Task: estimate the PBEsol result for ZrPd₃Au₂ (space group Cmmm, no. 65) (remark: without LO-TO splitting).
Answer: highest zone-center phonon frequency 201 cm⁻¹